## cyclo[C(C(C)(CH3))CHCHC(CH2)CHCH]* + O* → cyclo[C(C(C)(CH3))CHCHC(CH)CHCH]* + OH* on Ru(10-11)
harmonic transition-state theory on RPBE//rev-vdW-DF2 results
log10 of the forward rate constant in s⁻¹ at 200 °C, per site at unit coverages: -0.7
log10 of the forward rate constant in s⁻¹ at 300 °C, per site at unit coverages: 1.7
log10 of the forward rate constant in s⁻¹ at 400 °C, per site at unit coverages: 3.4
300 °C reverse rate constant per site at unit coverages, log10(k/s⁻¹): 7.0

## reaction MoCp(CO)2(NO)* → MoCp(CO)(NO)* + CO* on Mo(321)
harmonic transition-state theory on rev-vdW-DF2 results
remark: this method missed its lab check on barriers; the barrier may be too low, as DFT didn't follow the whole path; it probably has a faster way to split
log10 of the rate constant of the forward reaction in s⁻¹ at 200 °C: 8.0
log10 of the rate constant of the forward reaction in s⁻¹ at 300 °C: 8.9
log10 of the rate constant of the forward reaction in s⁻¹ at 400 °C: 9.5
300 °C reverse rate constant per site at unit coverages, log10(k/s⁻¹): 5.9
log10 of the reactive uptake coefficient per gas-surface collision at T = 300 °C: 0.0